First-principles data

At the DFT-HSE06 level, the cesium tin lead bromide Cs4SnPb3Br12 (space group #87) shows a formation energy referenced to the P4/mbm phases of CsPbBr3 and CsSnBr3 of 1.218 meV atom⁻¹.